First-principles data

Within PBEsol, Pb4Hg2Se3Te3 (Cm) (remark: without LO-TO splitting) is found to have a top optical phonon of 140 cm-1.
Within PBEsol, Al4Fe5Si (No. 123) (-3% (110) biaxial strain) (remark: without LO-TO splitting) is found to have a top optical phonon of 424 cm-1.
SnGaK (No. 194) was studied in LDA (remark: doubtful: the smearing may have much effect on the result; without LO-TO splitting), where its top optical phonon equals 222 cm-1.
Pd4Nb (No. 87) (-1.5% (001) biaxial strain) was studied in r2SCAN (remark: without LO-TO splitting), where its top optical phonon equals 202 cm-1.
Within PBEsol, Re3N (P-6m2) (remark: doubtful; without LO-TO splitting) is found to have a top optical phonon of 533 cm-1.
Within PET-OMAD-S (machine-learned potential), Hf2Sn2SeS (P4mm) (remark: without LO-TO splitting) is found to have a top optical phonon of 272 cm-1.
Within HISS, AlAgZr2 (No. 123) (remark: without LO-TO splitting) is found to have a top optical phonon of 305 cm-1.
KLaO2 (P63/mmc) was studied in SevenNet-l3i5 (machine-learned potential) (remark: without LO-TO splitting), where its top optical phonon equals 406 cm-1.
RuCo2Ag (P3m1) (at 3 GPa) was studied in PET-OMat-S (machine-learned potential) (remark: without LO-TO splitting), where its top optical phonon equals 286 cm-1.
MgPbSSe (No. 115) (fixed CdMgSSe cell) was studied in PBEsol (remark: without LO-TO splitting), where its top optical phonon equals 444 cm-1.
Sn2SiS3Se3 (P3m1) was studied in rVV10 (remark: without LO-TO splitting), where its top optical phonon equals 426 cm-1.
SnAlSc (No. 139) was studied in PET-OMat-S (machine-learned potential) (remark: without LO-TO splitting), where its top optical phonon equals 274 cm-1.
Within r2SCAN, AuCs2As (No. 63) (under an applied pressure of 6 GPa) (remark: without LO-TO splitting) is found to have a top optical phonon of 233 cm-1.
Within rev-vdW-DF2, SiSTe (No. 166) (remark: without LO-TO splitting) is found to have a top optical phonon of 412 cm-1.
Within LDA, titanium disulphide (TiS2) (No. 160) (fixed TiSe2 cell) (remark: without LO-TO splitting) is found to have a top optical phonon of 355 cm-1.
alpha-osmium tetraphosphide (No. 14) was studied in LDA (remark: without LO-TO splitting), where its top optical phonon equals 526 cm-1.